A Pt-on-Zr substitution (6-fold site) in hexagonal zirconium(II) oxide (1 of 27 replaced) was studied in r²SCAN+SOC, where its D(E) averaged from about 0.4 eV below to about 0.4 eV above EF equals 0.218 states/eV per atom.
Mg substituting for V in VIr3 [Pm-3m] (25% Mg) was studied in PBEsol, where its D(E) averaged from about 0.4 eV below to about 0.4 eV above EF equals 0.708 states/eV per atom.
Within r2SCAN, a neutral W antisite on the vanadium site in W3V [Fm-3m, No. 225] (32-atom supercell) is found to have a D(E) averaged from about 0.4 eV below to about 0.4 eV above EF of 0.409 states/eV per atom.
A Fe-on-Ni substitution in NiPtRh2 [P4/mmm, No. 123] (1 of 8 replaced) was studied in r2SCAN, where its D(E) averaged from about 0.4 eV below to about 0.4 eV above EF equals 1.106 states/eV per atom, its near-EF spin polarization equals -30.88 %, its net spin magnetic moment per cell equals 19.66 Bohr magnetons and its max. atomic spin moment ms equals 3.394 Bohr magnetons.
A neutral In antisite on the Au site (site 2 of 2) in InAu4Sb [P2/c, No. 13] (24-atom supercell) was studied in TASK, where its D(E) averaged from about 0.4 eV below to about 0.4 eV above EF equals 0.319 states/eV per atom.
Zr substituting for Ta in TaNbInC [P-6m2] (1 in 8) was studied in BEEF-vdW, where its D(E) averaged from about 0.4 eV below to about 0.4 eV above EF equals 0.426 states/eV per atom.
A neutral missing Mg atom in CuSc2Mg2 [I4/mmm, No. 139] (25-atom supercell) was studied in PBEsol (remark: doubtful: the average over energy may be far from the value at the Fermi level itself, and can even change the other way), where its D(E) averaged from about 0.4 eV below to about 0.4 eV above EF equals 0.959 states/eV per atom.
Within r²SCAN+SOC, neutral interstitial Ti in Ir2Ti2La [I4/mmm, No. 139] (25-atom supercell) is found to have a D(E) averaged from about 0.4 eV below to about 0.4 eV above EF of 0.772 states/eV per atom.